α-cristobalite SiO2(101) with 4.9 single silanols per nm², etch step (*CH2)SiF2(CH3) + H2O(g) → *CH3 + SiF2(CH3)(OH)(g) (H2O breaking the last Si-C back bond), 1.63 nm² cell by HSE06-D3(BJ)//r2SCAN+rVV10 (remark: r2SCAN+rVV10 missed its lab check on barriers) => reaction barrier measured from the adsorbed initial state 2.37 eV, energy of the transition state with respect to the infinitely separated reactants 1.67 eV, backward activation energy E_a,b (adsorbed products as reference) 2.70 eV
Si(100)-(2×1), with one Cl on each dimer atom, etch step (*Ge)(*Si)(*SiCl)SiCl + HCl(g) → (*Ge)(*Si)SiCl2 + *SiHCl (HCl breaking the Si-Si dimer bond; Ge in place of one of the site's Si neighbours), 1.18 nm² cell by r2SCAN+rVV10 (remark: this method missed its lab check on barriers; a lower path may exist) => reaction barrier with respect to the adsorbed reactant 1.68 eV, E_TS − E_separated reactants 1.53 eV, reverse activation energy 1.65 eV, highest overall barrier between any state and a later state on the energy profile 1.68 eV
amorphous Al2O3 with 7.2 OH per 100 Å² of surface, reaction O-H* + Mo(NtBu)2(NMe2)2 → O-Mo(NtBu)2(NMe2)* + HNMe2 (Mo(NtBu)2(NMe2)2 = bis(tert-butylimido)bis(dimethylamido)molybdenum) at a full inhibitor layer of ethanol (bound by EtOH + OH* → C2H5O* + H2O; 5.4 per nm²), surface cell area 1.11 nm² by rev-vdW-DF2//r2SCAN+rVV10 (remark: not checked against measurements; a surface atom is drawn up, over an unknown barrier; an unconfirmed saddle; crowded by its periodic images; one patch of a glass that a learned potential made; the slab has a lower form) => energy barrier with respect to the adsorbed state 2.80 eV
amorphous HfO2 with 6.7 OH per 100 Å² of surface, reaction O-H* + Mo(C6H6)2 → O-Mo(C6H6)(C6H6·H)*, surface cell area 1.19 nm² by optB88-vdW//r2SCAN+rVV10 (remark: r2SCAN+rVV10 missed its lab check on barriers; a lower path may exist; one patch of a glass that a learned potential made) => energy barrier with respect to the adsorbed state 1.61 eV
β-Si3N4(0001) terminated with 6.0 NH2 and 6.0 NH groups per nm², reaction N-H* + MoCl5 → N-MoCl4* + HCl (first ligand exchange), 1.50 nm² supercell by r2SCAN+rVV10 (remark: this method missed its lab check on barriers; a lower path may exist) => activation energy with respect to the adsorbed reactant 0.42 eV, E_TS − E(separated reactants) -1.08 eV, reverse activation energy from an intermediate 0.28 eV
bare wurtzite ZnO(10-10), reaction MoO2Cl* → MoO2* + Cl* (further dissociation; following MoO2Cl2 → MoO2Cl* + Cl*; the grafted Mo is bonded to two O of the surface), 1.34 nm² cell by ωB97M-V//r2SCAN+rVV10 (remark: not checked against measurements) => E_a 0.47 eV, reverse activation energy 0.15 eV
clean TiN(100) surface, reaction InCp → C5H4In* + H* (by C-H scission, with the H going to the surface's N; InCp = (cyclopentadienyl)indium), surface cell area 1.16 nm² by rev-vdW-DF2//r2SCAN+rVV10 (remark: r2SCAN+rVV10 missed its lab check on barriers; its electronic state is in doubt) => energy barrier with respect to the adsorbed state 1.21 eV, energy of the transition state with respect to the separated reactants 0.55 eV
otherwise hydrogen-covered silicon (001)-(2×1) surface with SB steps in the rebonded configuration, reaction SiHCl3(g) → SiHCl2* + Cl* (dissociative adsorption; SiHCl2 goes to the Ge atom and Cl to the Si atom) at two neighbouring rebonded atoms at a step's foot (bare Si and bare Ge), 4.73 nm² supercell by HSE06-D3(BJ)//r2SCAN+rVV10 (remark: r2SCAN+rVV10 missed its lab check on barriers) => activation energy with respect to the adsorbed reactant 0.24 eV, E_TS − E(separated reactants) -0.39 eV, reverse activation energy 2.14 eV, energetic span δE, max(E_j − E_i) with state j after state i 0.24 eV
Ge(111), with one H on each top Ge atom, etch step (*Ge)3GeH + HCl(g) → (*Ge)3GeCl + H2(g) (HCl replacing H), 1.25 nm² cell by RPBE//r2SCAN+rVV10 (remark: r2SCAN+rVV10 missed its lab check on barriers) => reaction barrier measured from the adsorbed initial state 1.33 eV, energy of the transition state with respect to the infinitely separated reactants 1.36 eV, backward activation energy E_a,b (adsorbed products as reference) 1.92 eV, overall reaction barrier, taken as the greatest climb from any state to a later one on the energy profile including desorption 1.36 eV